Computed values

When a free-standing (110) film of 3 cation layers cut from cubic (Fm-3m) HfO2 (bare, held to its symmetry) is calculated with r2SCAN+rVV10 (remark: not checked against measurements; keeps its phase only while its symmetry is held), the longitudinal surface stress along the 5.04 Å edge of the surface cell (negative if compressive) is -1.41 N/m, the surface stress in the in-plane direction orthogonal to the 5.04 Å edge of the surface cell (positive values tensile) is 7.18 N/m and the magnitude of the surface stress f_xy (x along the 5.04 Å cell edge) is 0.01 N/m.